Simulation summary

According to r²SCAN, Mn2Pt5Zn [#55] has a heat of formation of -0.60 eV/atom.
According to r2SCAN+rVV10, ordered CdSe0.8S0.2 [#160] has an average volume per atom of 27.7 Å³/atom.
At the r²SCAN level, Ti4ON [#65] shows an average volume per atom of 12.2 Å³/atom.
At the r²SCAN level, Ag2ZnSiS4 [Pc] shows an optical dielectric constant calculated with r2SCAN of 5.81.